Calculated properties

crystal	symmetry	method	theoretical E_g^dir (with SOC) [eV]
CdPbS₂	R3̄m	r²SCAN	1.29
TlCsSiS₃	P1̄	r²SCAN+rVV10	2.84
Sb4O5F2	P21	r²SCAN+rVV10	3.36
RbK2PaS4	P2/m	r²SCAN+rVV10	1.71
SnTlRbCl₄	I4mm	r²SCAN+rVV10	1.41
ThTl₂Cl₆	P2₁/c	r²SCAN+rVV10	4.32
Hg₂Ag₂KF₇	Imm2	r²SCAN	0.71
Zn₂TeO₃Cl₂	Pccn	r²SCAN+rVV10	4.01
Na2TiSnF8	Cmmm	r²SCAN	1.74
Sn₄Li₃CsBr₁₂	Im3̄	r²SCAN+rVV10	1.61
Ta₆RaO₁₆	Amm2	r²SCAN	3.42
Pb₂CaTeO₆	P2₁/c	r²SCAN	3.31
Al₂SbTe₄	P4/nnc	r²SCAN+rVV10	1.62
AcLaTl₂Se₄	P2/m	r²SCAN+rVV10	2.10
BaHf(AsO4)2	P-3	r²SCAN	4.94
HfK₂Br₂Cl₄	C2/m	r²SCAN+rVV10	4.04
Th(TeO3)2	P21/c	r²SCAN	4.15
BaZnSn2Se6	C2/c	r²SCAN+rVV10	0.98
PuAcLiO₆	P312	r²SCAN	0.18
PtPdNa₂O₄	P2/m	r²SCAN	1.57
RbPb	I41/acd	r²SCAN	0.81
PbSr₂	Pnma	r²SCAN	0.26
IrCoTi₂Li₂Si₂	P4̄m2	r²SCAN	1.55
ThB₄O₈	C2/c	r²SCAN	5.21